PBEsol run on monoclinic Sr2InBiO6 in C2/m finished: heat of formation = -2.0 eV/atom
r²SCAN run on tetragonal ScHfZnCd in P4mm finished: heat of formation = -0.2 eV/atom
GAM run on rhombohedral CsRb2BiF6 in R3 finished: heat of formation = -2.7 eV/atom
optPBE-vdW run on Mn5Ge in P-3m1 (remark: doubtful) finished: heat of formation = 0.0 eV/atom
PBEsol run on Sr2AuN in R3m finished: heat of formation = -0.6 eV/atom
r²SCAN run on cubic Mo2Rh in Fd-3m finished: heat of formation = 0.2 eV/atom
LDA run on tetragonal BaAuSi2Ge in I4mm finished: heat of formation = -0.5 eV/atom
r²SCAN run on orthorhombic BaSrNi4 in Immm finished: heat of formation = 0.1 eV/atom
PBEsol run on monoclinic Y4Si3Ge5 in C2 finished: heat of formation = -0.6 eV/atom
PBEsol run on SnGeSi in C2/m finished: heat of formation = 0.1 eV/atom
r²SCAN run on orthorhombic InAl2NP2 in Imm2 finished: heat of formation = -0.7 eV/atom
r²SCAN run on ScHfN2 in R-3m finished: heat of formation = -2.1 eV/atom
PBEsol run on rhombohedral HgSiF6 in R-3 finished: heat of formation = -2.5 eV/atom
LDA run on tetragonal Zn2GeSiN4 in I-4 (remark: doubtful: it includes the strain energy of another functional's geometry) finished: heat of formation = -0.9 eV/atom
PBEsol run on LuZr3In2 in P-3m1 finished: heat of formation = -0.3 eV/atom
r²SCAN run on rhombohedral SrPH in R3m finished: heat of formation = -0.9 eV/atom
HSE06 run on tetragonal MnTlAl2 in I4/mmm (remark: not the ground state) finished: heat of formation = 0.2 eV/atom
LDA run on orthorhombic IrAgCu2 in Pmm2 finished: heat of formation = 0.3 eV/atom
HSE06 run on orthorhombic Ba2Ag in Amm2 (remark: doubtful: it includes the strain energy of another functional's geometry) finished: heat of formation = -0.1 eV/atom
LDA run on Ca2Co2Ge2C in C2/m (remark: doubtful: it includes the strain energy of another functional's geometry) finished: heat of formation = -0.5 eV/atom
r2SCAN+D3(BJ) run on trigonal RbHgBiF6 in P312 (remark: doubtful: it includes the strain energy of another functional's geometry) finished: heat of formation = -2.3 eV/atom
LDA run on triclinic Be2Zn3CdSe2S2Te2 in P1 (remark: doubtful: it includes the strain energy of another functional's geometry) finished: heat of formation = -0.6 eV/atom
SCAN run on hexagonal BaZn2Al3 in P6/mmm (remark: doubtful: it includes the strain energy of another functional's geometry) finished: heat of formation = -0.2 eV/atom
PBEsol+D3(BJ) run on monoclinic Mg2Ge3O8 in C2/m (remark: doubtful: it includes the strain energy of another functional's geometry) finished: heat of formation = -2.2 eV/atom